Computed values

formula	symmetry	case	theory	remark	result
gaseous VBr	-	name: vanadium monobromide	ωB97M-V//ωB97X-D3(BJ)	a ground state's spin is unsure	energy change on structural relaxation of the anion after vertical electron attachment -0.05 eV
a-InGaZnO (In:Ga:Zn = 4:1:1)	-	O atom (bonded to 3 In at 2.06 to 2.11 Å), quenched, defect-free, sample ID 1	r2SCAN with semicore states	such values missed their lab check; a learned potential made the glass	¹⁷O quadrupole coupling constant (C_Q) 4.75 MHz
gas-phase reaction CH3N(CH3)CH2C(CH3)O → CH3N(CH2)CH3 + CH3CO	-	-	CCSD(T)//PBE0-D3(BJ)	not checked against measurements	enthalpy change for the reaction at 298 K 310.5 kJ mol⁻¹
c-Si	-	substitutional copper impurity, each chemical potential set to the energy per atom of the pure element	r2SCAN with HSE06 band edges	not checked against measurements	energy of defect formation with the Fermi level at the gap centre 2.43 eV; most stable charge state with the Fermi level at midgap -1 e
gas-phase reaction [Sn(OiPr)2]2 → 2 Sn(OiPr)2	-	-	PBE0-D3(BJ)	not checked against measurements	dissociation enthalpy at 298 K 163.1 kJ mol⁻¹; entropy of reaction at 298 K and 1 bar 235 J/(mol K)
monoclinic (P21/c) ZrO2 with Ge on 3.12% of the cation sites and Ti on 3.12% of the cation sites	-	stress-free, one quasi-random Zr30GeTiO64 cell	DFT (PBEsol)	-	ε<sub>r</sub>^S (static, mean) 21.3; lowest principal low-frequency permittivity at constant strain, electronic plus ionic 17.4; intermediate principal clamped static permittivity ε^S 21.8; highest principal static relative permittivity at constant strain 24.6
bare Cu(111)	-	reaction Ru(EtCp)2 → C14H17Ru* + H* (by C-H scission; Ru(EtCp)2 = bis(ethylcyclopentadienyl)ruthenium) at a full inhibitor layer of 1,3-dimethylimidazol-2-ylidene (bound by IMe → C5H7N2* + ½ H2; 3.4 per nm²), 1.48 nm² cell, gas at 10 Pa	transition-state theory on optB88-vdW//r2SCAN+rVV10	not checked against measurements; an unconfirmed saddle; assumes that the H is carried off; the inhibitors move aside, over an unknown barrier; with estimated vibrations	log10 of the site-normalized net reaction rate in s⁻¹ at 150 °C, with competing channels neglected -20.9; log10 of the site-normalized net reaction rate in s⁻¹ at 250 °C, with competing channels neglected -17.0; log10 of the site-normalized net reaction rate in s⁻¹ at 350 °C, with competing channels neglected -14.3
a-InGaZnO<sub>4</sub> (cooling rate 270 K/ps)	-	O atom (neighbours Ga at 1.88 Å (which has 4 O), Zn at 1.99 Å (4 O), Zn at 2.00 Å (4 O), In at 2.48 Å (5 O); 2.78 Å from the defect) at an O vacancy (charge +1; the missing O was bonded to 2 In and 2 Zn; nearest metals Zn at 1.8 Å, In at 2.0 Å, Zn at 2.1 Å, In at 2.4 Å and Ga at 3.4 Å)	DFT (r2SCAN)	a learned potential made the glass; it may ionize in a larger cell; this form is never the stable one in HSE06	local s spin magnetization inside the PAW sphere 0.009 electrons; p component of the local spin magnetization in the PAW sphere 0.030 electrons
o-Hf<sub>0.5</sub>Zr<sub>0.5</sub>O<sub>2</sub>(101) surface (polar Pca21 phase)	-	polar axis c, with water at a chemical potential of -1.5 eV from a free molecule's energy at 0 K, lowest termination found, mean of both sides, with H⁺ taken off on the polarization's positive face and H⁺ added on its negative one	r2SCAN+rVV10	not checked against measurements	water coverage 5.4 H2O per nm²
alpha-Al2O3	R-3c	interstitial O, charge +2, spin 1, about C1 symmetry, nucleus: O with 4 Al at 1.91 to 2.18 Å and 1 O at 2.11 Å, 2.11 Å from the atom with the most spin	r2SCAN on HSE06 geometries	a lower, rearranged state exists; the ground state is unsure; in a test radical the isotropic part was over 25% off the all-electron value	¹⁷O isotropic hyperfine coupling constant -38.2 MHz; oxygen-17 anisotropic hyperfine constant b, defined by A∥ = a + 2b -43.4 MHz
non-crystalline HfAl<sub>2</sub>O<sub>5</sub>	-	reaction Hf-O + HF → Hf-F + H-O of one molecule with one Hf-O bond, at one 2.07 Å bond picked for a low product, with the attacked Hf bonded to 7 O, and the leaving O to 2 Al and 1 Hf at angles of 103° and 104° to the bond	r2SCAN+rVV10	this method missed its lab check on reaction energies; a learned potential made the glass; other bonds change too; the search is unsure in glasses with a metal; the molecule splits at another bond first; the attacked bond doesn't fully break	Δ<sub>r</sub>G at 25 °C and gas partial pressures of 1 bar each -0.93 eV; Δ<sub>r</sub>G at 400 °C and gas partial pressures of 1 bar each -0.37 eV; Δ<sub>r</sub>G at 900 °C and gas partial pressures of 1 bar each 0.37 eV
deprotonation of [Sb(C<sub>2</sub>H<sub>4</sub>NO<sub>2</sub>)(OH)<sub>2</sub>(H<sub>2</sub>O)] to [Sb(C<sub>2</sub>H<sub>4</sub>NO<sub>2</sub>)(OH)<sub>3</sub>]⁻ and H⁺ in aqueous solution	-	ligand, in any protonation state: glycinate	r2SCAN-D4/SMD//B3LYP-D4 with 12 explicit outer waters	the same calculation in ωB97M-V/SMD missed its lab check; the method's mean absolute error on like measurements is 2.6 log units; a species may have a lower form	pKa value at 25 °C 5.9
ZrCl<sub>2</sub>(NCO)⁺ + Cl + 2e⁻ channel in electron ionization of gaseous ZrCl<sub>3</sub>(NCO)	-	-	r2SCAN-D4//ωB97X-D3(BJ)	not checked against measurements	minimum energy thermochemically required for the reaction at 0 K 12.53 eV
Si<sub>0.75</sub>Ge<sub>0.25</sub>(001)/SiO<sub>2</sub> heterostructure with the Si<sub>0.75</sub>Ge<sub>0.25</sub> epitaxially strained to Si	-	Ge atom (bonded to 3 Si at 2.35 to 2.38 Å and 1 Ge at 2.42 Å; 3.8 Å from the defect's centre; 4.7 Å into the Si0.75Ge0.25 from the interface) at a Si vacancy (charge 0; 4.8 Å into the Si0.75Ge0.25 from the interface) in a stack	hybrid DFT (HSE06)	one small model of the interface; the alloy is an ordered stand-in	IAO atomic charge of germanium in the electronic ground state -0.07 e
C<sub>3</sub>H<sub>4</sub>O<sub>4</sub>(aq) ⇌ H⁺(aq) + C<sub>3</sub>H<sub>3</sub>O<sub>4</sub>⁻(aq)	-	ligand, in any protonation state: malonate	ωB97M-V/SMD//B3LYP-D4 with 12 explicit outer waters plus a DLPNO-CCSD(T) correction found without them	the method's mean absolute error on like measurements is 1.0 log units; a structure keeps a stray imaginary mode	pKa value at 25 °C 2.9
cleavage of bromine from surface-bound SiBr<sub>2</sub>I, with SiBrI and Br both staying adsorbed, on TaSi<sub>2</sub>(10-12) terminated by silicon	-	-	r2SCAN+rVV10//rev-vdW-DF2	the same calculation in rev-vdW-DF2 missed its lab check	E<sub>a</sub> from the adsorbed reactant 0.26 eV
wurtzite AlN	-	aluminum-on-nitrogen antisite, charge 0, spin 1, about C3v symmetry, nucleus: Al with 3 N at 1.86 to 1.87 Å and 1 Al at 2.32 Å, 2.32 Å from the atom with the most spin, mean of 3 alike	DD-PBE0 on HSE06 geometries	the isotropic part lacks core polarization	isotropic component of the aluminum-27 hyperfine interaction 114 MHz; axial part b of the aluminum-27 hyperfine interaction (A∥ = A<sub>iso</sub> + 2b) 14.0 MHz
amorphous HfO<sub>2</sub> with 6.7 OH/nm²	-	pinacolborane adsorbed, simulation cell cross-section 1.19 nm²	r2SCAN+rVV10	includes a surface proton's move; one patch of a glass that a learned potential made	change in the cell's dipole moment on adsorption (positive if its positive end points outward) 0.24 e Å; shift in the adsorption energy due to zero-point vibrations 0.05 eV
second transition structure along the aqueous pathway for H<sub>3</sub>O⁺-assisted Si–N scission by HF in SiCN modeled as a Si(NH<sub>2</sub>)<sub>3</sub>-N(CH<sub>3</sub>)SiH<sub>3</sub> cluster	-	3 further explicit waters, etchant at 1 mol/L, its parts already together, associative path; at this point: Si-O forms	ωB97M-V/SMD//B3LYP-D4	-	Wiberg bond order (WBO) of the silicon–nitrogen bond to the leaving group 0.71; IAO charge on the central Si atom 1.77 e; IAO atomic charge on the departing N atom -1.03 e; bond order (Wiberg) of the nascent Si–O bond 0.14
the aqueous cleavage of the Zr-O bond of Zr(OH)3-OZr(OH)3 (a cluster model of ZrO2) by water	-	3 further explicit waters, in pure water, hydrolysis	B3LYP-D4/C-PCM	this method missed its lab check; the metal has fewer neighbors than in many solids, so may react far more easily than its film; the metal may hold too few waters; ωB97M-V's barriers on metals are below measured ones; forms with a further bridge, which can be much lower, were left out	free-energy increase ΔG at 25 °C between the two states identified by ωB97M-V as setting the barrier 51.3 kJ mol⁻¹
Si2N2O	Cmc21	vacancy of N next to interstitial H, charge -1, spin 1/2, about C1 symmetry, nucleus: N with 3 Si at 1.71 to 1.78 Å, 3.21 Å from the atom with the most spin	hybrid DFT (HSE06)	this charge is never the stable one	isotropic hyperfine parameter A<sub>iso</sub> of ¹⁴N 31.0 MHz; nitrogen-14 anisotropic hyperfine parameter (A∥ − a)/2 2.23 MHz; e²Qq/h (¹⁴N) -2.20 MHz; EFG asymmetry (V<sub>xx</sub> − V<sub>yy</sub>)/V<sub>zz</sub> 0.36; N↑ − N↓ in the atom's Voronoi cell 0.056 electrons; integrated s spin density inside the atomic PAW sphere 0.010 electrons
RhSi	P2<sub>1</sub>3	chlorine interstitial	DFT (r2SCAN)	not checked against measurements; a host atom left its site as it relaxed; may not be converged with the cell's size	formation energy relative to the most stable Cl site in the extreme Rh-rich limit, where a native defect has zero formation energy 4.96 eV; formation energy relative to the most stable Cl site in the extreme Si-rich limit, where a native defect has zero formation energy 3.58 eV; formation energy relative to the most stable Cl site, at the midpoint of the chemical potential range 3.87 eV
gas-phase fragmentation of the TiOCl⁻ anion to Cl⁻ and neutral TiO	-	-	ωB97M-V//ωB97X-D3(BJ)	not checked against measurements	D(0 K) 2.55 eV
the fcc Ir(111) / about 10 Å of melt-quenched TaN / fcc Ir(111) junction	-	the lowest in energy of 3 small samples, listed from the bottom up, close-packed rows parallel, the two leads aligned	DFT (r2SCAN)	this method missed its lab check; a learned potential made the glass; the film is partly ordered	rigid work of separation at the weakest rigid cut 3.73 J/m^2; work of separation after relaxation at the weakest rigid cleavage plane 3.50 J/m^2; rigid work of separation between the lower Ir and the TaN 6.76 J/m^2; rigid-cut work of separation, TaN/upper Ir 6.81 J/m^2